Computed values

elementary step CH3CH2OH* → CH3CHOH* + H* on CO-covered Ru(0001) with 9.8 preadsorbed CO per nm², periodic surface cell of 1.02 square nanometres
functional: RPBE//rev-vdW-DF2
remark: the barrier may be too high, as the path starts above the reactants' lowest state; the reactant is unbound in this method, so this means little
forward activation barrier from the adsorbed reactant: 1.78 eV